First-principles data

Within r2SCAN+rVV10, La<sub>4</sub>BiTe<sub>2</sub>Se in P2/m, no. 10 is found to have a C<sub>46</sub> of 25.1 GPa.
Within r2SCAN, Mg<sub>2</sub>Zn<sub>2</sub>Ga<sub>7</sub> in C2/m, no. 12 is found to have a C<sub>44</sub> of 13.8 GPa, a C<sub>55</sub> of 19.3 GPa, a C<sub>66</sub> of 13.2 GPa, a C<sub>15</sub> of -5.5 GPa, a C<sub>25</sub> of 0.3 GPa and a C<sub>35</sub> of 0.3 GPa.
Nd<sub>3</sub>TaO<sub>7</sub> in C222<sub>1</sub>, no. 20 was studied in r2SCAN, where its C<sub>44</sub> equals 103 GPa, its C<sub>55</sub> equals 80.3 GPa and its C<sub>66</sub> equals 72.7 GPa.
narsarsukite (Na<sub>2</sub>TiSi<sub>4</sub>O<sub>11</sub>) was studied in r2SCAN, where its C<sub>11</sub> equals 137 GPa, its C<sub>12</sub> equals 4.9 GPa, its C<sub>13</sub> equals 32.1 GPa, its C<sub>33</sub> equals 188 GPa, its C<sub>44</sub> equals 52.0 GPa and its C<sub>66</sub> equals 29.3 GPa.